DFT results

When TaIr in Pmma (monocrystalline with (111) top facet, current flow along [01-1], zero surface specularity) is calculated with PBEsol + a Boltzmann size-effect model (remark: not checked against measurements; its bulk resistivity comes from a calculation that missed its lab check; the lattice has imaginary phonons at 295 K in one or more functionals), the resistivity of a 5 nm wide square wire at 295 K is 42.4 μΩ·cm, the resistivity of a 10 nm wide square wire at 295 K is 33.7 μΩ·cm and the resistivity of a 20 nm wide square wire at 295 K is 29.5 μΩ·cm. We ran r²SCAN + a Boltzmann size-effect model on CaAg2 in Imma (monocrystalline with (111) top facet, current flow along [1-10], zero surface specularity) (remark: not checked against measurements; its bulk resistivity comes from a calculation that missed its lab check) and found that its resistivity of a 5 nm wide square wire at 295 K is 47.3 μΩ·cm, its resistivity of a 10 nm wide square wire at 295 K is 27.9 μΩ·cm and its resistivity of a 20 nm wide square wire at 295 K is 18.1 μΩ·cm.